Simulation summary

Task: estimate the r²SCAN result for a Ga atom (bonded to 5 O; 3.85 Å from the defect) at an O vacancy holding two H (charge +2; as one H on metal and a hydroxyl; the missing O was bonded to 2 In, 1 Ga and 1 Zn; nearest metals Ga at 2.0 Å, In at 2.2 Å, Zn at 2.5 Å, In at 2.5 Å and Zn at 3.2 Å) in amorphous InGaZnO4 (remark: such values missed their lab check; a learned potential made the glass).
Answer: ⁷¹Ga quadrupolar coupling constant C_Q -15.6 MHz and η (EFG) 0.24